Calculated properties

[r2SCAN+rVV10] La6 Mn1 Te2 (P-62m): bare plasma frequency ωpl = 1.90 eV, Fermi velocity vF (rms) = 2.12 ×10⁵ m/s, product of resistivity and mean free path = 33.8 ×10⁻¹⁶ Ω m², ħω_p,min = 1.73 eV, maximum Drude plasma frequency = 2.19 eV, ρλ product along the best axis = 26.1 ×10⁻¹⁶ Ω m²
[r²SCAN] Ca2Pt (Fm-3m): bare plasma frequency ωpl = 2.65 eV, Fermi velocity vF (rms) = 5.89 ×10⁵ m/s, product of resistivity and mean free path = 42.1 ×10⁻¹⁶ Ω m²
[r²SCAN] Fe9 La2 Y1 (R-3m): bare plasma frequency ωpl = 3.01 eV, Fermi velocity vF (rms) = 2.74 ×10⁵ m/s, product of resistivity and mean free path = 17.4 ×10⁻¹⁶ Ω m², ħω_p,min = 2.87 eV, maximum Drude plasma frequency = 3.07 eV, ρλ product along the best axis = 16.4 ×10⁻¹⁶ Ω m²
[r²SCAN] LaNb6Sn5 (R-3m): bare plasma frequency ωpl = 1.90 eV, Fermi velocity vF (rms) = 2.41 ×10⁵ m/s, product of resistivity and mean free path = 38.7 ×10⁻¹⁶ Ω m², ħω_p,min = 1.01 eV, maximum Drude plasma frequency = 2.21 eV, ρλ product along the best axis = 29.2 ×10⁻¹⁶ Ω m²